Computed values

Ba2 Ru1 (Fm-3m) by r2SCAN+rVV10 -> calculated energy band gap 0.00 eV